{"formula": "InScO3", "sg": "R3c", "case": "at 20 GPa", "xc": "DFT-PBEsol", "mean electron mass [electron masses]": 0.42}
{"formula": "Hf2Zr3O10", "sg": "I4/mmm", "case": "+1.5% biaxial strain in the (001) plane", "xc": "DFT-PBE", "mean electron mass [electron masses]": 0.89}
{"formula": "SnHfSi2O8", "sg": "Pm, monoclinic", "xc": "AM05", "mean electron mass [electron masses]": 0.46}
{"formula": "Pb3F5I", "sg": "Cmc21", "case": "+1.2% shear strain between [010] and [100]", "xc": "DFT-PBEsol", "mean electron mass [electron masses]": 0.82}